crystal	space group	system	theory	calculated band gap [eV]
Ir5Tl	Cmmm	-	HSE06	0.00
trigonal Sr2TeI2	P-3m1, no. 164	-	r2SCAN+D4	3.14
trigonal MoNbCSn	P-3m1, no. 164	-	PBEsol	0.00
tetragonal Ba2TaO4	I4/mmm, no. 139	under 6 GPa pressure	HSE06	0.00
monoclinic gallium orthoniobate (GaNbO4)	C2/m, no. 12	biaxially strained by -1.5% in the (001) plane	DD-PBE0	5.82
orthorhombic In2BiSbS6	Pmn2_1, no. 31	under biaxial strain of +1.5% in the (100) plane, other dimensions fixed	HSE06	2.35
trigonal W2MoGeC4	P3m1, no. 156	biaxially strained by -0.5% in the (11-20) plane	PBEsol	0.00
tetragonal LuIrSi3	I4mm, no. 107	-	vdW-DF-cx	0.00
orthorhombic SrPdH4	Immm, no. 71	-	evGW0@PBEsol	2.92
InAlS3	R3c	-1.5% uniaxial strain along [0001]	optB88-vdW	1.55
half-Heusler ZrCoAs	-	biaxially strained by +1.2% in the (001) plane	HSE06	1.81
monoclinic Ba2SrPbPt2O6	Cm, no. 8	-	HSE06	1.86
orthorhombic AgBiSF2	Cmcm, no. 63	-	PBE0+SOC	3.65
monoclinic ZrMoGe2Si2	C2/m, no. 12	-	HSE06	0.00
tetragonal TiNbMoSi	P4mm, no. 99	lattice parameters set to TiNbMoGa values	HSE06	0.00
tetragonal ScGeTe	P4/nmm, no. 129	-	LDA	0.00